Compound	Method	Remark	Electron tunneling barrier [eV]
a-Sc$_{0.7}$Y$_{0.3}$O$_{1.5}$ on 4H-SiC	r2SCAN with hybrid band edges	a learned potential made the glass; this method failed a lab check: barrier for electrons	0.437